Crystal & Symmetry & Case & Theory & Computed energy band gap [eV] & experimental value \\
\hline
Y4Ag4Se3STe4 & Pm & +1.8% shear strain between [001] and [010] & HSE06 & 2.27 & - \\
AlNi$_{6}$Ti$_{5}$ & #71 & - & r2SCAN+rVV10 & 0.00 & - \\
Ag2HgSiS2Se2 & C2 & - & vdW-DF3-opt2 & 0.25 & - \\
LuO$_{8}$ScTa$_{2}$ & #3 & +1.5% biaxial strain in the (100) plane, other dimensions held & r2SCANh & 5.43 & - \\
Cu2ZnPbS2Se2 & Fmm2 & - & r2SCAN & 0.00 & - \\
AgCl$_{6}$KMn & #149 & - & r2SCAN+rVV10 & 0.52 & - \\
Y2Ni3ZnGe4 & P-4m2 & at 8 GPa & N12 & 0.00 & - \\
Br$_{6}$MnSr$_{2}$ & #148 & - & HSE06 & 4.72 & - \\
Zn4PbTe5 & R-3m & - & HSE06 & 0.00 & - \\
α-quartz germanium(IV) oxide & - & +1.5% uniaxial strain along [1-100] & r2SCAN & 4.08 & unstrained GeO2 (hexagonal, quartz type, P3121): band gap = 6.6 eV \\
BiO$_{4}$Sc & #65 & -0.5% biaxial strain in the (010) plane & GW (G₀W₀@HSE06) & 2.54 & - \\
sodium titanium disulfide (NaTiS$_{2}$) & #164 & at 10 GPa & SCAN+rVV10 & 0.00 & - \\
SrPt3B & P4mm & - & WC & 0.00 & - \\
C$_{14}$H$_{12}$N$_{2}$S$_{4}$ & #2 & at 8 GPa & HSE06+D3(BJ) & 1.26 & - \\
LiNaS$_{4}$Sc$_{2}$ & #156 & at 8 GPa & sX-LDA & 1.92 & - \\
Mg$_{2}$Mn$_{2}$S$_{3}$Se & #8 & - & HSE06 & 3.09 & - \\